Relaxed structures from a DFT study of a Ge dangling bond (backed by three Ge) near the interface of SiO2 on Ge(001)

They can include metastable forms and reference structures, such as a clean host or a free molecule. Learned potentials proposed many of the starting structures, and made any amorphous part.

A periodic cell (Ge192H7O142Si60, charge +1), relaxed in HSE06:
401
Lattice="11.3532 11.3532 0 -11.3532 11.3532 0 -0.0758 -0.4005 28.642" pbc="T T T"
O -0.025 5.697 0.378
O -5.717 11.21 0.371
O 5.635 11.208 0.377
O -0.022 17.05 0.38
Ge -1.51 10.111 0.624
Ge 9.84 10.111 0.629
Ge -4.42 6.866 0.802
Ge -4.421 18.219 0.802
Ge -1.074 4.374 0.889
Ge -1.074 15.727 0.886
Ge 3.657 3.684 1.041
Ge -6.844 10.039 1.042
Ge 4.508 10.036 1.047
Ge -4.659 12.456 1.037
Ge 6.693 12.455 1.042
Ge 3.655 15.037 1.046
Ge 1.141 6.786 1.131
Ge -9.35 13.196 1.095
Ge 2.002 13.195 1.097
Ge 1.142 18.139 1.135
Ge -0.181 8.572 2.147
Ge -2.917 5.466 2.158
Ge -2.917 16.819 2.156
Ge -0.182 19.925 2.15
Ge 0.057 2.727 2.299
Ge -5.705 8.328 2.319
Ge 5.648 8.325 2.323
Ge -2.909 11.259 2.263
Ge 8.443 11.259 2.268
Ge 0.055 14.08 2.298
Ge 2.72 5.462 2.418
Ge -8.504 11.284 2.362
Ge 2.849 11.283 2.366
Ge -5.887 14.074 2.362
Ge 5.465 14.074 2.366
Ge 2.719 16.815 2.423
Ge -1.541 7.025 3.575
Ge 1.324 9.835 3.64
Ge -1.542 18.376 3.576
Ge 1.326 21.19 3.64
Ge 4.185 6.936 3.714
Ge -4.258 9.767 3.711
Ge 7.095 9.764 3.714
Ge -1.464 12.674 3.652
Ge 9.892 12.674 3.653
Ge -4.328 15.465 3.652
Ge 7.025 15.466 3.654
Ge 4.186 18.294 3.715
Ge 1.324 4.117 3.872
Ge -7.135 12.619 3.87
Ge 4.218 12.618 3.873
Ge 1.321 15.469 3.874
Ge -0.137 5.621 5.103
Ge -2.878 8.359 5.137
Ge 2.737 8.393 5.078
Ge -0.062 11.245 5.099
Ge 11.294 11.245 5.1
Ge -2.902 14.067 5.091
Ge 8.453 14.068 5.091
Ge -5.72 16.886 5.114
Ge 5.631 16.888 5.113
Ge -0.139 16.973 5.105
Ge -2.877 19.71 5.139
Ge 2.739 19.752 5.081
Ge -5.686 11.177 5.17
Ge 5.667 11.175 5.171
Ge -8.58 14.046 5.233
Ge 2.771 14.045 5.234
Ge -1.518 4.17 6.521
Ge -4.323 6.958 6.538
Ge 1.328 6.988 6.533
Ge -7.178 9.787 6.534
Ge -1.462 9.803 6.528
Ge 4.173 9.779 6.528
Ge -4.285 12.635 6.55
Ge 7.069 12.634 6.548
Ge -1.522 15.52 6.523
Ge -4.321 18.307 6.54
Ge 1.329 18.342 6.529
Ge -1.459 21.154 6.528
Ge 1.333 1.276 6.581
Ge 1.329 12.628 6.58
Ge -7.133 15.485 6.571
Ge 4.218 15.486 6.569
Ge -0.087 2.739 7.935
Ge 2.766 5.556 7.947
Ge -5.756 8.365 7.942
Ge 5.597 8.364 7.938
Ge -0.088 14.093 7.938
Ge 2.765 16.913 7.943
Ge -2.924 5.548 7.978
Ge -0.065 8.399 7.985
Ge -8.589 11.21 7.974
Ge -2.883 11.211 7.96
Ge 2.762 11.203 7.965
Ge 8.474 11.21 7.956
Ge -5.721 14.052 7.979
Ge 5.633 14.051 7.972
Ge -2.921 16.903 7.985
Ge -0.059 19.752 7.983
Ge 7.015 9.79 9.345
Ge 9.874 12.66 9.348
Ge 1.355 4.124 9.369
Ge -1.5 6.97 9.395
Ge 4.189 6.96 9.369
Ge -4.341 9.795 9.352
Ge 1.347 9.815 9.408
Ge -7.159 12.632 9.388
Ge 4.191 12.624 9.37
Ge -1.482 12.661 9.352
Ge -4.318 15.474 9.409
Ge 1.353 15.483 9.366
Ge 7.033 15.476 9.401
Ge -1.488 18.319 9.395
Ge 4.186 18.315 9.369
Ge 1.352 21.166 9.41
Ge -0.078 -0.082 10.791
Ge 2.764 2.699 10.814
Ge -0.069 5.529 10.792
Ge 5.6 5.549 10.807
Ge -8.563 8.387 10.79
Ge -2.939 8.396 10.805
Ge 2.792 8.391 10.783
Ge 8.428 8.403 10.791
Ge -5.751 11.192 10.801
Ge 5.609 11.198 10.784
Ge -0.077 11.274 10.798
Ge -2.891 14.038 10.799
Ge 2.771 14.047 10.787
Ge 8.456 14.034 10.788
Ge -0.052 16.894 10.804
Ge 5.591 16.891 10.796
Ge -1.468 4.073 12.205
Ge 4.214 4.105 12.228
Ge -4.376 6.98 12.223
Ge 1.364 6.981 12.161
Ge 7.014 6.978 12.219
Ge -7.173 9.792 12.247
Ge 4.186 9.8 12.229
Ge -1.547 9.89 12.185
Ge 9.816 9.88 12.18
Ge -4.312 12.602 12.191
Ge 7.041 12.601 12.19
Ge 1.346 12.659 12.245
Ge -1.456 15.43 12.21
Ge 4.199 15.445 12.206
Ge 1.381 18.334 12.19
Ge 1.347 1.284 12.257
Ge -2.944 5.488 13.536
Ge -0.075 8.455 13.493
Ge -0.063 19.839 13.497
Ge 2.746 5.55 13.609
Ge -5.712 13.986 13.62
Ge 5.633 13.99 13.601
Ge -2.902 16.861 13.558
Ge 2.793 16.881 13.591
Ge -0.092 2.659 13.702
Ge -5.795 8.375 13.707
Ge 5.609 8.416 13.671
Ge -8.619 11.181 13.683
Ge -2.962 11.23 13.716
Ge 2.766 11.218 13.653
Ge 8.4 11.229 13.701
Ge -0.06 14.044 13.718
Ge -1.495 6.973 14.794
Ge -1.428 18.332 14.81
Ge -4.296 4.059 14.991
Ge -7.175 12.602 15.048
Ge -4.246 15.391 14.991
Ge 1.323 4.15 15.065
Ge 4.251 6.942 15.087
Ge -4.394 9.786 15.149
Ge 1.329 9.815 15.075
Ge 4.177 12.629 15.055
Ge 1.33 15.573 15.072
Ge 4.125 18.298 15.107
Ge 1.327 21.099 15.114
Ge 6.984 9.796 15.155
Ge -1.505 12.622 15.156
Ge 9.836 12.605 15.165
Ge 2.159 7.734 15.992
Ge 0.243 6.041 16.187
Ge 0.369 17.529 16.221
Ge 3.043 2.976 16.324
Ge -2.682 8.454 16.28
Ge 3.029 14.361 16.319
Ge 5.473 16.654 16.34
Ge -2.657 19.797 16.269
Ge -2.584 3.05 16.411
Ge -2.542 14.407 16.448
Ge -5.839 16.595 16.354
Ge 2.23 19.204 16.36
H -1.49 4.121 16.538
Ge -0.377 10.9 16.531
Ge 11 10.893 16.521
Ge 5.528 11.242 16.544
Ge -5.818 11.243 16.556
H -1.456 15.476 16.592
O -1.419 9.529 16.839
O 4.202 4.195 16.873
O 4.225 15.533 16.885
O -1.436 20.904 16.85
O 6.617 12.345 17.383
O -4.731 12.372 17.368
O -3.096 18.96 17.746
O -4.915 5.685 17.784
O -0.486 6.07 17.791
O -3.101 7.626 17.763
O 4.587 10.416 17.82
O -4.925 17.032 17.804
O -0.493 17.391 17.772
H 2.527 19.541 17.819
O 2.428 2.339 17.857
O -6.744 10.444 17.854
O 2.427 13.695 17.851
O -2.999 2.727 18.104
O -5.656 8.095 18.134
O 5.713 8.099 18.132
O -2.985 14.072 18.13
O -0.075 -0.016 18.215
O -0.051 11.322 18.218
Si -4.436 7.073 18.465
Si 6.929 7.074 18.465
Si -4.313 13.298 18.628
Si 7.042 13.295 18.625
O 1.254 4.505 18.752
O 1.254 15.854 18.762
Si 5.167 9.386 18.938
Si -6.174 9.387 18.95
O -5.473 14.337 19.008
O 5.875 14.321 19.013
Si 2.225 3.285 19.149
Si 2.224 14.633 19.149
Si 0.16 5.597 19.197
Si 0.145 16.94 19.185
O -2.383 10.6 19.352
O 8.953 10.565 19.363
Si 10.554 10.737 19.542
O 3.579 3.971 19.65
Si -0.783 10.744 19.553
O -4.916 9.99 19.733
O 6.394 10.023 19.741
O 3.578 15.312 19.661
O 0.842 6.894 19.882
O -0.27 9.261 19.918
O 0.819 18.231 19.889
O -0.268 20.613 19.906
O -7.28 8.897 19.996
O 4.048 8.874 19.962
O -4.07 12.449 19.968
O 7.313 12.458 19.968
O -0.945 4.929 20.14
O -4.096 7.012 20.062
O -0.962 16.265 20.126
O -4.089 18.364 20.062
Si -3.703 10.904 20.22
Si 7.637 10.904 20.223
Si -6.281 15.099 20.158
Si 5.073 15.091 20.159
O 1.648 2.419 20.38
O 1.644 13.764 20.379
O -5.735 16.557 20.493
O 5.623 16.55 20.482
O -0.498 0.393 20.765
Si 0.522 8.194 20.794
O -0.481 11.75 20.774
Si 0.514 19.542 20.785
O -1.787 2.644 21.22
Si -4.46 5.877 21.169
O -1.793 13.989 21.231
Si -4.458 17.232 21.173
Si -1.764 4.254 21.349
O -3.264 4.811 21.294
O 1.879 8.893 21.326
Si -1.769 15.602 21.346
O -3.272 16.156 21.298
O 1.876 20.238 21.314
Si -7.94 8.406 21.379
Si 3.416 8.408 21.368
O 3.383 6.786 21.509
O 3.386 18.137 21.504
O -6.276 14.317 21.57
O 5.089 14.321 21.58
O -3.47 10.641 21.785
O 7.858 10.641 21.791
Si -0.903 1.46 21.897
Si 1.631 2.912 21.927
O 1.701 4.557 21.858
Si -0.898 12.815 21.908
Si 1.634 14.265 21.923
O 1.7 15.909 21.855
O -0.263 7.669 22.113
O -0.272 19.035 22.112
Si 2.688 5.7 22.5
Si 2.685 17.054 22.495
O 0.368 2.178 22.581
O -7.159 9.094 22.614
O 4.217 9.107 22.584
O 0.371 13.538 22.588
O -1.035 4.614 22.75
O -4.861 6.384 22.661
O 6.497 6.394 22.663
O -1.037 15.972 22.743
O -8.474 13.795 22.818
O 2.883 13.795 22.812
Si -7.098 14.63 22.932
Si 4.256 14.633 22.934
O -1.67 12.025 23.088
O 9.673 12.03 23.077
O 3.889 4.841 23.174
Si -3.156 11.414 23.169
Si 8.188 11.419 23.168
O 3.885 16.197 23.175
O -4.166 12.651 23.39
O 7.184 12.659 23.397
O 1.782 6.579 23.511
O 1.778 17.936 23.501
Si 0.382 7.405 23.583
O -6.488 11.512 23.565
O 4.865 11.517 23.565
Si 0.379 18.766 23.577
Si -6.998 10.026 23.927
Si 4.362 10.026 23.909
Si -1.432 5.162 24.21
O -3.014 5.37 24.158
Si -4.292 6.324 24.187
O 0.63 8.847 24.248
Si -5.539 12.634 24.23
Si 5.81 12.638 24.235
O -6.225 14.087 24.15
O 5.121 14.091 24.159
Si -1.429 16.519 24.205
O -3.013 16.723 24.157
Si -4.287 17.683 24.188
O 0.635 20.207 24.243
O -3.374 10.365 24.37
O 7.98 10.372 24.373
O -0.655 6.552 24.468
O -0.656 17.91 24.463
O -3.833 7.813 24.563
O 7.531 7.817 24.566
O -8.441 10.204 24.609
O 2.912 10.189 24.582
O -5.858 9.412 24.91
O 5.497 9.408 24.895
Si -4.261 9.253 25.131
Si 7.093 9.256 25.129
Si -9.715 9.518 25.304
Si 1.644 9.515 25.297
O -1.126 4.145 25.43
O -5.22 5.724 25.392
O -1.123 15.503 25.426
O -5.217 17.084 25.393
O -5.245 12.368 25.803
O 6.102 12.368 25.808
O -3.048 13.805 26.07
O 8.302 13.802 26.075
O 2.227 8.34 26.242
O -10.55 10.589 26.193
O 0.818 10.593 26.185
O 2.216 19.691 26.246
Si -2.15 3.691 26.6
H -1.733 7.885 26.633
Si -2.147 15.048 26.596
H -1.741 19.246 26.633
O -3.844 9.298 26.702
O 7.501 9.302 26.702
Si -4.816 4.979 26.794
Si -4.467 13.415 26.762
Si 6.882 13.413 26.767
Si -4.814 16.334 26.792
O -3.187 4.916 26.945
O -5.336 14.798 26.851
O 6.015 14.796 26.858
O -3.185 16.27 26.943
Si -2.707 8.505 27.554
Si 8.639 8.512 27.555
Si 2.443 8.357 27.834
Si -10.538 10.867 27.791
Si 0.819 10.868 27.784
Si 2.441 19.711 27.836
O -1.413 14.593 27.95
O -1.417 3.237 27.954
O -5.41 5.754 28.093
O 5.944 5.752 28.093
O -9.682 12.206 28.069
O 1.672 12.207 28.07
H 3.931 3.641 28.246
O -7.409 8.79 28.211
O 3.945 8.785 28.217
O -4.144 12.822 28.211
O 7.207 12.819 28.215
H 3.928 14.994 28.25
O 2.046 6.919 28.406
O 2.051 18.273 28.413
O -9.883 9.521 28.467
O 1.472 9.521 28.461
O -0.602 11.024 28.532
O 10.751 11.027 28.544
O -3.32 7.456 28.598
O -3.324 18.813 28.597

A periodic cell (Ge192H7O142Si60, net moment 1 μB), relaxed in HSE06:
401
Lattice="11.3532 11.3532 0 -11.3532 11.3532 0 -0.0758 -0.4005 28.642" pbc="T T T"
O -0.023 5.696 0.378
O -5.719 11.209 0.373
O 5.634 11.209 0.373
O -0.024 17.051 0.377
Ge -1.513 10.109 0.63
Ge 9.838 10.11 0.63
Ge -4.422 6.867 0.801
Ge -4.422 18.22 0.8
Ge -1.075 4.375 0.889
Ge -1.075 15.728 0.887
Ge 3.654 3.683 1.043
Ge -6.846 10.038 1.047
Ge 4.507 10.037 1.046
Ge -4.661 12.457 1.039
Ge 6.691 12.456 1.04
Ge 3.654 15.036 1.044
Ge 1.141 6.785 1.135
Ge -9.353 13.195 1.098
Ge 2 13.194 1.097
Ge 1.14 18.139 1.136
Ge -2.918 5.468 2.158
Ge -0.182 8.572 2.151
Ge -2.919 16.82 2.157
Ge -0.183 19.925 2.151
Ge 0.055 2.728 2.301
Ge -5.705 8.327 2.322
Ge 5.647 8.326 2.321
Ge -2.911 11.26 2.266
Ge 8.441 11.26 2.267
Ge 0.055 14.081 2.299
Ge 2.72 5.461 2.421
Ge -8.505 11.284 2.366
Ge 2.848 11.284 2.366
Ge -5.889 14.074 2.365
Ge 5.464 14.074 2.365
Ge 2.719 16.814 2.421
Ge -1.542 7.025 3.579
Ge 1.323 9.836 3.643
Ge -1.543 18.377 3.579
Ge 1.323 21.19 3.643
Ge 4.185 6.937 3.716
Ge -4.258 9.767 3.715
Ge 7.093 9.766 3.715
Ge -1.464 12.674 3.654
Ge 9.889 12.674 3.655
Ge -4.329 15.465 3.655
Ge 7.024 15.466 3.655
Ge 4.185 18.291 3.716
Ge 1.322 4.117 3.875
Ge -7.136 12.62 3.874
Ge 4.216 12.619 3.874
Ge 1.322 15.469 3.875
Ge -0.137 5.622 5.107
Ge -2.878 8.359 5.141
Ge 2.736 8.393 5.081
Ge -0.062 11.245 5.102
Ge 11.292 11.246 5.103
Ge -2.902 14.067 5.093
Ge 8.451 14.068 5.093
Ge -5.721 16.887 5.117
Ge 5.632 16.887 5.117
Ge -0.139 16.974 5.107
Ge -2.879 19.711 5.141
Ge 2.737 19.747 5.081
Ge -5.687 11.176 5.173
Ge 5.665 11.175 5.173
Ge -8.582 14.046 5.237
Ge 2.771 14.045 5.236
Ge -1.52 4.17 6.524
Ge -4.321 6.957 6.543
Ge 1.328 6.989 6.537
Ge 7.031 6.956 6.543
Ge -7.18 9.78 6.532
Ge -1.461 9.802 6.533
Ge 4.172 9.779 6.532
Ge -1.521 15.521 6.524
Ge 1.327 18.341 6.535
Ge -1.461 21.155 6.531
Ge 1.33 1.276 6.584
Ge -4.285 12.634 6.552
Ge 1.33 12.628 6.584
Ge 7.067 12.634 6.551
Ge -7.134 15.485 6.575
Ge 4.219 15.485 6.573
Ge -0.087 2.743 7.94
Ge -5.758 8.364 7.944
Ge 5.594 8.363 7.944
Ge -0.088 14.094 7.94
Ge 2.766 16.91 7.95
Ge -2.92 5.55 7.985
Ge 2.767 5.558 7.952
Ge -0.063 8.4 7.991
Ge -8.591 11.204 7.97
Ge -2.882 11.211 7.963
Ge 2.761 11.202 7.97
Ge 8.471 11.211 7.962
Ge -5.721 14.051 7.98
Ge 5.632 14.05 7.979
Ge -2.921 16.902 7.984
Ge -0.063 19.752 7.988
Ge 1.354 4.127 9.376
Ge -1.495 6.969 9.404
Ge 4.189 6.961 9.378
Ge -4.342 9.792 9.354
Ge 1.349 9.815 9.416
Ge 7.01 9.792 9.352
Ge -7.162 12.623 9.38
Ge 4.19 12.622 9.378
Ge -1.48 12.661 9.355
Ge 9.873 12.663 9.353
Ge -4.319 15.476 9.408
Ge 1.353 15.479 9.372
Ge 7.035 15.476 9.405
Ge -1.494 18.321 9.4
Ge 4.188 18.314 9.374
Ge 1.349 21.168 9.413
Ge -0.079 -0.079 10.797
Ge 2.769 2.688 10.802
Ge -0.055 5.542 10.808
Ge 5.597 5.539 10.809
Ge -8.563 8.388 10.791
Ge -2.937 8.399 10.806
Ge 2.79 8.389 10.794
Ge 8.416 8.399 10.8
Ge -5.75 11.194 10.799
Ge 5.602 11.194 10.797
Ge -0.081 11.273 10.802
Ge -2.892 14.039 10.797
Ge 2.767 14.039 10.798
Ge 8.461 14.039 10.796
Ge -0.055 16.894 10.804
Ge 5.597 16.893 10.803
Ge -1.459 4.079 12.212
Ge 4.201 4.093 12.218
Ge -4.364 6.98 12.231
Ge 1.378 6.983 12.193
Ge 6.996 6.979 12.231
Ge -7.172 9.795 12.245
Ge 4.182 9.796 12.247
Ge -1.541 9.88 12.191
Ge 9.811 9.88 12.18
Ge -4.311 12.603 12.192
Ge 7.042 12.602 12.191
Ge -1.458 15.432 12.21
Ge 4.201 15.443 12.206
Ge 1.379 18.334 12.188
Ge 1.347 1.291 12.259
Ge 1.346 12.647 12.26
Ge -0.062 8.479 13.509
Ge -0.066 19.839 13.495
Ge -2.919 5.503 13.553
Ge 2.783 5.536 13.604
Ge -5.713 13.991 13.61
Ge 5.637 13.992 13.606
Ge -2.912 16.856 13.555
Ge 2.793 16.881 13.588
Ge -0.072 2.683 13.715
Ge -5.789 8.381 13.703
Ge 5.572 8.384 13.699
Ge -8.613 11.189 13.681
Ge -2.956 11.234 13.711
Ge 2.74 11.19 13.682
Ge 8.397 11.23 13.705
Ge -0.072 14.039 13.717
Ge -1.451 6.977 14.81
Ge -1.437 18.331 14.805
Ge -4.283 4.061 14.991
Ge -7.181 12.621 15.046
Ge 4.173 12.623 15.045
Ge -4.276 15.413 14.993
Ge 1.319 4.21 15.073
Ge 4.14 6.962 15.106
Ge 1.351 9.745 15.119
Ge -4.389 9.79 15.146
Ge 6.969 9.788 15.146
Ge 1.326 15.569 15.064
Ge 4.129 18.3 15.099
Ge 1.329 21.103 15.105
Ge -1.511 1.265 15.158
Ge -1.507 12.619 15.164
Ge 0.35 6.168 16.215
Ge 0.366 17.529 16.209
Ge 3.035 3.007 16.308
Ge 5.483 5.301 16.329
Ge -2.667 8.458 16.268
Ge 3.034 14.362 16.307
Ge 5.479 16.655 16.334
Ge 2.229 19.204 16.347
Ge -2.662 19.805 16.264
Ge -2.567 3.06 16.417
Ge 2.242 7.848 16.397
Ge -2.563 14.416 16.425
Ge -0.343 10.899 16.51
Ge 11.002 10.9 16.51
Ge -5.823 11.249 16.543
Ge 5.529 11.246 16.539
H -1.479 4.129 16.556
H -1.475 15.485 16.567
O -1.436 9.563 16.835
O -1.438 20.913 16.839
O 4.227 4.186 16.87
O 4.227 15.537 16.878
O -4.731 12.361 17.372
O 6.617 12.355 17.376
O -3.095 18.979 17.749
O 2.436 2.347 17.846
O -4.916 5.691 17.783
O -0.506 6.031 17.771
O -3.102 7.641 17.757
O -6.75 10.443 17.842
O 4.595 10.434 17.831
O 2.432 13.7 17.842
O -4.921 17.042 17.784
O -0.488 17.396 17.768
H 2.525 19.538 17.807
O -2.988 2.722 18.108
O -5.657 8.099 18.14
O 5.709 8.104 18.13
O -2.991 14.081 18.115
O -0.066 -0.02 18.21
O -0.057 11.331 18.21
Si -4.43 7.081 18.458
Si 6.927 7.077 18.454
Si -4.312 13.302 18.619
Si 7.045 13.298 18.619
O 1.249 4.5 18.763
O 1.26 15.86 18.76
Si -6.18 9.395 18.943
Si 5.169 9.391 18.935
O -5.477 14.332 19.006
O 5.886 14.333 19.009
Si 2.226 3.283 19.141
Si 2.227 14.635 19.139
Si 0.141 5.588 19.179
Si 0.147 16.944 19.177
O -2.392 10.595 19.349
O 8.956 10.578 19.354
Si -0.79 10.745 19.535
Si 10.558 10.741 19.534
O 3.577 3.972 19.655
O -4.935 10.007 19.739
O 6.405 10.015 19.739
O 3.58 15.312 19.66
O 0.818 6.884 19.875
O -0.279 9.263 19.911
O 0.819 18.234 19.889
O -0.273 20.616 19.909
O -7.29 8.904 19.989
O 4.058 8.888 19.973
O -4.06 12.46 19.965
O 7.303 12.459 19.965
O -0.959 4.922 20.134
O -4.09 7.012 20.058
O -0.957 16.269 20.123
O -4.09 18.366 20.054
Si -3.709 10.911 20.214
Si 7.639 10.907 20.215
Si -6.281 15.098 20.151
Si 5.078 15.096 20.154
O 1.654 2.41 20.373
O 1.645 13.766 20.369
O -5.733 16.556 20.488
O 5.617 16.558 20.487
O -0.496 0.395 20.761
Si 0.511 8.19 20.779
O -0.489 11.748 20.764
Si 0.511 19.544 20.785
O -1.795 2.64 21.225
Si -4.46 5.881 21.166
O -1.792 13.993 21.225
Si -4.457 17.234 21.163
Si -1.771 4.251 21.345
O -3.273 4.807 21.3
O 1.872 8.885 21.312
Si -1.767 15.604 21.339
O -3.268 16.161 21.295
O 1.872 20.239 21.319
Si -7.943 8.41 21.372
Si 3.409 8.406 21.362
O 3.381 6.784 21.499
O 3.385 18.14 21.501
O -6.271 14.319 21.569
O 5.094 14.322 21.574
O -3.479 10.647 21.782
O 7.865 10.643 21.784
Si -0.903 1.459 21.894
Si 1.633 2.908 21.916
O 1.697 4.553 21.853
Si -0.899 12.814 21.896
Si 1.634 14.264 21.913
O 1.7 15.908 21.851
O -0.269 7.675 22.107
O -0.274 19.035 22.112
Si 2.684 5.699 22.489
Si 2.685 17.053 22.488
O 0.369 2.178 22.575
O -7.158 9.096 22.608
O 4.197 9.098 22.594
O 0.372 13.535 22.577
O -1.04 4.613 22.746
O -4.858 6.394 22.659
O 6.499 6.395 22.656
O -1.035 15.971 22.739
O -8.473 13.795 22.812
O 2.884 13.793 22.801
Si -7.098 14.632 22.925
Si 4.257 14.631 22.925
O -1.672 12.03 23.081
O 9.677 12.028 23.078
O 3.886 4.843 23.168
Si -3.158 11.419 23.162
Si 8.191 11.418 23.162
O 3.885 16.195 23.168
O -4.166 12.656 23.391
O 7.185 12.657 23.393
O 1.779 6.579 23.5
O 1.778 17.933 23.498
Si 0.381 7.408 23.572
O -6.488 11.515 23.562
O 4.866 11.512 23.562
Si 0.38 18.763 23.574
Si -6.996 10.027 23.921
Si 4.358 10.022 23.912
O -6.229 14.09 24.148
Si -1.432 5.164 24.205
O -3.014 5.373 24.16
Si -4.291 6.33 24.184
O 0.636 8.848 24.241
Si -5.541 12.638 24.228
Si 5.81 12.636 24.229
O 5.119 14.087 24.152
Si -1.43 16.516 24.201
O -3.013 16.722 24.154
Si -4.287 17.682 24.181
O 0.637 20.202 24.244
O -3.373 10.37 24.365
O 7.98 10.37 24.367
O -0.655 6.554 24.461
O -0.654 17.907 24.462
O -3.829 7.817 24.566
O 7.532 7.815 24.562
O -8.44 10.203 24.605
O 2.915 10.194 24.597
O -5.856 9.414 24.903
O 5.498 9.405 24.893
Si -4.259 9.259 25.128
Si 7.095 9.254 25.124
Si -9.712 9.516 25.302
Si 1.642 9.513 25.299
O -1.126 4.15 25.428
O -5.22 5.73 25.39
O -1.125 15.5 25.423
O -5.217 17.084 25.387
O -5.249 12.371 25.801
O 6.103 12.369 25.803
O -3.05 13.804 26.071
O 8.302 13.804 26.072
O 2.22 8.335 26.244
O -10.547 10.588 26.19
O 0.811 10.588 26.186
O 2.221 19.691 26.246
Si -2.15 3.694 26.598
H -1.736 7.895 26.632
Si -2.148 15.047 26.594
H -1.736 19.248 26.632
O -3.844 9.308 26.699
O 7.505 9.303 26.697
Si -4.817 4.982 26.791
Si -4.471 13.416 26.761
Si 6.881 13.415 26.762
O -5.338 14.8 26.848
O 6.014 14.798 26.85
Si -4.814 16.336 26.788
O -3.189 4.917 26.943
O -3.186 16.271 26.939
Si -2.711 8.512 27.554
Si 8.641 8.512 27.554
Si 2.441 8.357 27.835
Si -10.54 10.866 27.788
Si 0.815 10.865 27.785
Si 2.441 19.711 27.837
O -1.414 14.595 27.949
O -1.417 3.24 27.952
O -5.412 5.752 28.092
O 5.943 5.755 28.089
O -9.685 12.206 28.07
O 1.669 12.205 28.069
H 3.927 3.637 28.247
O -7.411 8.789 28.215
O 3.943 8.789 28.213
O -4.15 12.823 28.21
O 7.203 12.821 28.211
H 3.927 14.991 28.248
O 2.049 6.918 28.41
O 2.048 18.273 28.411
O -9.885 9.52 28.464
O 1.468 9.519 28.462
O -0.606 11.022 28.532
O 10.746 11.024 28.536
O -3.327 7.457 28.587
O -3.325 18.811 28.59
